MnSc2TeO8 [Cmmm, #65], spins alternating (010) planes by DFT-PBEsol -> net spin moment 0.00 μ_B/atom
MnScGe [P4/nmm, #129] by DFT-PBEsol -> net spin moment 0.71 μ_B/atom
V2YO6 [P-31m, #162] by WC -> net spin moment 0.11 μ_B/atom
Ni2Pt3CoFe2 [R3m, #160] by DFT-PBEsol -> net spin moment 1.18 μ_B/atom
Ni3FeMn4 [Pmmm, #47] by DFT-r2SCAN -> net spin moment 2.22 μ_B/atom
Mn2Pd3Ni5 [P4/mmm] by optPBE-vdW -> net spin moment 1.02 μ_B/atom
FeBr3 [R-3, #148] by DFT-HSE06 -> net spin moment 0.00 μ_B/atom
Co3FeV2 [C2, #5], +4.5% biaxial strain in the (001) plane by DFT-r2SCAN (remark: doubtful) -> net spin moment 0.90 μ_B/atom